## h-boron nitride, interstitial H atom neighboring antisite N on the B sublattice, at the measured lattice, charge -2, spin 1/2, about C1 symmetry, nucleus: H with 1 N at 1.05 Å, part of the defect, 2.74 Å from the atom with the most spin
DD-PBE0 on HSE06 geometries results
isotropic ¹H hyperfine coupling a: -2.03 MHz
axial ¹H hyperfine coupling b (A∥ = a + 2b): 7.68 MHz
net spin on the atom (in its Voronoi cell): 0.019 electrons